Computed values

Within DFT (LDA), orthorhombic magnesium aluminum gallium oxide MgAlGaO4 (space group Cmc2_1, no. 36) (remark: doubtful: it includes the strain energy of another functional's geometry) is found to have an energy of mixing from MgAl2O4 and MgGa2O4 in the Cmcm structure of 6.225 meV/atom.